{"formula": "MoPtSi", "sg": "P-62m", "xc": "DFT (PBE)", "energy of formation [eV per atom]": -0.46}
{"formula": "CsBaCrF6", "sg": "P6_3mc", "case": "gap: own, wavelength: 589, thickness: 500", "xc": "r2SCAN+U with independent particles and r2SCAN+U's gap, where absorption reaches 1 per μm", "photon energy at which absorption reaches 1 per μm [eV]": 4.47}
{"formula": "Na2IrSi3", "sg": "P6_3/mmc", "xc": "r2SCAN meta-GGA", "energy of formation [eV per atom]": -0.30}
{"formula": "LiAuCr2O4", "sg": "Cm", "xc": "r2SCAN+U", "volume [Å³ per atom]": 10.5}
{"formula": "Rh5B4", "sg": "P63/mmc", "xc": "r2SCAN meta-GGA", "net moment [μB per atom]": 0.00}
{"formula": "CsCoS2", "sg": "C2/c", "xc": "r2SCAN meta-GGA", "net moment [μB per atom]": 0.14}
{"formula": "Rb2PH2", "sg": "Cm", "case": "start: HSE06", "xc": "G0W0 from HSE06", "least direct gap by G0W0 from HSE06 [eV]": 3.15, "excess of the least direct gap over the band gap by G0W0 from HSE06 [eV]": 0.00}
{"formula": "Ca2FeO4", "sg": "I4/mmm", "xc": "r2SCAN+U", "volume [Å³ per atom]": 11.9}
{"formula": "gamma-FeO(OH)", "sg": "Cmc21", "xc": "r2SCAN+U+rVV10", "net moment [μB per atom]": 0.00}
{"formula": "RbTbZn2S4", "sg": "P-3m1", "xc": "HSE06 hybrid DFT", "remark": "4f levels left out", "calculated band gap [eV]": 2.89}
{"formula": "Cs3RbAu4", "sg": "Pm-3m", "xc": "DFT (PBE)", "volume [Å³ per atom]": 49.9}
{"formula": "bridgmanite (magnesium metasilicate)", "sg": "Pnma", "experimental value": "formation enthalpy -1445.1 kJ/mol (perovskite (orthorhombic), 298 K)", "xc": "r2SCAN meta-GGA", "energy of formation [eV per atom]": -2.87}
{"formula": "ZrV2B6", "sg": "P6/mmm", "xc": "r2SCAN meta-GGA", "net moment [μB per atom]": 0.00}
{"formula": "BeHCl", "sg": "C222_1", "case": "orbitals: Be Cl H", "xc": "r2SCAN+rVV10", "calculated excess of a free layer's least direct gap over its band gap [eV]": 0.17, "depth of a free layer's highest filled level below the vacuum's [eV]": 7.87, "step in the vacuum level across a free layer [eV]": 0.00, "calculated excess of a free layer's band gap over the crystal's [eV]": 0.15, "net moment of a free layer [μB per nm²]": 0}
{"formula": "MgCr3HfN5", "sg": "P21/m", "xc": "r2SCAN meta-GGA", "net moment [μB per atom]": 0.00}
{"formula": "HoOF", "sg": "P63mc", "xc": "r2SCAN+rVV10", "volume [Å³ per atom]": 12.5}
{"formula": "Ca4MnS5", "sg": "R-3m", "xc": "r2SCAN+rVV10", "density [g/cm³]": 2.88, "energy above competing phases [meV/atom]": 29, "cohesive energy [eV/atom]": 4.95}
{"formula": "PtSCl", "sg": "C2/m", "xc": "r2SCAN+D4", "net moment [μB per atom]": 0.00}
{"formula": "Cr5O8", "sg": "C2", "xc": "r2SCAN+U", "remark": "the magnetic order is undecided", "largest atomic moment [μB]": 2.39, "magnetisation [T]": 0.00, "size of the spin polarisation at Fermi level [%]": 0.0, "lead of parallel spins over the best other order [meV per magnetic atom]": -9}
{"formula": "CsNaCl2", "sg": "R-3m", "xc": "DFT (PBE)", "volume [Å³ per atom]": 32.5}
{"formula": "CuZn2BS4", "sg": "I-42m", "xc": "HSE06 hybrid DFT", "calculated band gap [eV]": 3.40}
{"formula": "GeNBr", "sg": "Pca2_1", "xc": "r2SCAN meta-GGA", "energy of formation [eV per atom]": -0.39}
{"formula": "Nb3Ni9Al4", "sg": "Pm-3m", "xc": "DFT (PBE)", "bulk modulus [GPa]": 174}
{"formula": "MoGaGe", "sg": "P3_212", "xc": "r2SCAN meta-GGA", "shear modulus [GPa]": 119.8, "Young's modulus [GPa]": 293}